Ag3Zr2F14 (space group C2/m), (100) surface
functional: r2SCAN meta-GGA
ionization energy: 8.1 eV

Ge3As2Te6(0001) (space group R-3m, no. 166)
functional: r2SCAN+rVV10
ionization energy: 4.6 eV

Pb3CdSe4(01-18) (space group R-3m, no. 166)
functional: r2SCAN+rVV10
ionization energy: 4.6 eV

Cu2Cd3P10(11-20) (space group R3m, no. 160)
functional: r2SCAN meta-GGA
ionization energy: 5.3 eV